Within PET-MAD-S 1.6 (machine-learned potential), In2B3P2Sb3 (R3m) is found to have a volume of 21 Å³/atom.